Simulation summary

## splitting of the Si–Si linkage in Si(OH)3-SiH3 (a molecular model of silicon) by the combined action of two HF in water, associative mechanism, 3 additional explicit waters, preformed etchant complex at 1 mol/L
ωB97M-V/SMD//B3LYP-D4 results
remark: this method missed its lab check
Gibbs energy of the reactant complex relative to the separated reactants (25 °C): 24.3 kJ/mol
Gibbs energy of the first transition state relative to the separated reactants (Si-F forms, 25 °C): 58.6 kJ/mol
Gibbs energy of the intermediate relative to the separated reactants (adduct, 25 °C): 33.8 kJ/mol
Gibbs energy of the second transition state relative to the separated reactants (Si-Si breaks and H transfer, 25 °C): 78.6 kJ/mol
Gibbs energy of the product complex relative to the separated reactants (25 °C): -112.1 kJ/mol

## a Ge dangling bond (backed by two Si and one Ge) near the interface of SiO2 on relaxed Si0.25Ge0.75(001), 0.9 Å into the Si0.25Ge0.75 from interface 1, total charge +1, reaction: Ge-H + H in a bond of the channel → bare Ge + H2
r²SCAN + transition-state theory with a kT/h prefactor results
remark: one path at one site in one model; the same calculation in HSE06 missed its lab check
log10 of the zero-point-corrected forward rate per second (at 125 °C): 2.6
log10 of the zero-point-corrected forward rate per second (at 400 °C): 7.1
log10 of the zero-point-corrected reverse rate per second (at 125 °C): 10.8
log10 of the zero-point-corrected reverse rate per second (at 400 °C): 11.9

## (101) surface of α-cristobalite SiO2 with a single-silanol density of 4.9 nm⁻², N atom (in C16H42N4Zr; bonded to 2 C and Zr; one of 2 alike) of reacted Zr(NEt2)4 (turned into C16H42N4Zr (with H2 from the slab, on O)), areal coverage of 0.61 per square nanometer
r²SCAN on r²SCAN+rVV10 geometries results
remark: other products may be lower
Bader charge of N (ground state): -1.29 e
Bader charge of N (with the core hole, counting its charge): -1.20 e
adsorbate's gain of Bader electrons with the core hole (which overstates the charge transfer): 0.10

## an isolated pair of neutral K and Ga atoms, lowest electronic state found, spin-unrestricted
scalar-relativistic ωB97M-V results
remark: unlike r2SCAN's
net number of unpaired spins (0.3 Å apart): 0.00

## Co(CO)2(NO)* → Co(CO)2* + NO* on Co/Si-terminated CoSi2(110)
harmonic transition-state theory on r²SCAN+rVV10//rev-vdW-DF2 results
remark: the same calculation in rev-vdW-DF2 missed its lab check on barriers
log10 of the forward rate constant in s⁻¹ (200 °C): 6.5
log10 of the forward rate constant in s⁻¹ (300 °C): 7.6
log10 of the forward rate constant in s⁻¹ (400 °C): 8.4
log10 of the backward rate constant in s⁻¹ (300 °C, per site at unit coverages): 6.1

## initially clean Mo(100) after adsorption of 5.1 Cl atoms per nm², periodic surface cell, 0.79 nm² in area
rev-vdW-DF2//r²SCAN+rVV10 results
remark: a rebuilt layer, which a real surface needn't reach; r2SCAN+rVV10 missed its lab check on level shifts; r2SCAN+rVV10's magnetism here may be an artefact
work function: 5.12 eV
change in work function from the unmodified surface: 0.76 eV

## polar Pca2₁ phase of HfO2 with 6.25 cat.% Ti, (111) film, +2% biaxial strain, one Hf30Ti2O64 SQS, lowest-barrier unconstrained switching path found, 32 f.u.
r²SCAN+rVV10 results
volume per cation site (at the transition state): 33.29 Å³
calculated band gap (at the transition state): 3.31 eV

## low-density a-InGaZnO4 model with ρ = 5.53 g·cm⁻³, Zn atom (neighbours O at 1.91, 1.99 and 1.99 Å; nearest metal Zn at 2.79 Å; 2.22 Å from the defect) at an O vacancy (charge +1; the missing O was bonded to 3 In and 1 Zn; nearest metals In at 1.9 Å, Zn at 2.2 Å, In at 2.5 Å, In at 2.8 Å and In at 2.9 Å)
HSE06 on r²SCAN geometries results
remark: a learned potential made the glass; this form is never the stable one in HSE06
net s spin on the atom (in its PAW sphere): 0.040 electrons
net p spin on the atom (in its PAW sphere): 0.043 electrons
net d spin on the atom (in its PAW sphere): 0.014 electrons